Calculated properties

tetragonal Mn4CuAl5 (P4/mmm, No. 123), neutral Al antisite on the Mn site (site 2 of 2), 40-atom cell
functional: r2SCAN+rVV10
density of states within about 0.4 eV of the Fermi energy: 0.442 states/eV per atom
spin polarization P close to the Fermi level: -23.98 %
net spin magnetic moment per cell: 40.52 Bohr magnetons
max. atomic spin moment ms: 3.058 Bohr magnetons

tetragonal CsLi2BaBr5 (P4/mmm, No. 123), Se incorporated on the Br sublattice (6-fold site), 1 in 20
functional: LDA
calculated largest gap near EF: 3.128 eV
calculated energy gap between occupied and unoccupied states: 0.000 eV

triclinic Pt4Cu2Al9 (P-1, No. 2), neutral Cu antisite on the Pt site (next to 8 Al, 1 Cu and 2 Pt), 30-atom cell
functional: r2SCAN
mean outward displacement of first-shell atoms from the defect site: -0.013 Å
maximum displacement of a host atom from its unrelaxed position: 0.059 Å

orthorhombic MnSnSb2O8 (Cmmm, No. 65), neutral O vacancy (next to 1 Mn, 1 Sb and 1 Sn), 24-atom cell
functional: PBEsol
remark: not the ground state
density of states within about 0.4 eV of the Fermi energy: 0.209 states/eV per atom
spin polarization P close to the Fermi level: 56.21 %
net spin magnetic moment per cell: 8.418 Bohr magnetons
max. atomic spin moment ms: 3.821 Bohr magnetons

Co5Cu (P-6m2)
functional: HSE06
calculated energy band gap: 0.0 eV

monoclinic InAl4AsSb3P (Cm, No. 8)
functional: PET-OMat-S (machine-learned potential)
Hill shear modulus: 30.09 GPa
Hill Young's modulus EH: 75.96 GPa
highest zone-center phonon frequency of the computed cell: 391.0 1/cm
ΔH_mix relative to InAl4AsSb4 (Imm2) and InAl4AsP4 (Imm2): 27.37 meV atom⁻¹
Poisson's ratio (Hill): 0.262
empirical-model Hv: 4.543 GPa

cubic PdAgTl2Cl6 (Fm-3m, No. 225)
functional: HSE06
density of states within about 0.4 eV of the Fermi energy: 0.232 states/eV per atom

LaPt, thin film exposing the (110) face, about 13 Å thick
functional: HISS
vacuum work function: 3.2 eV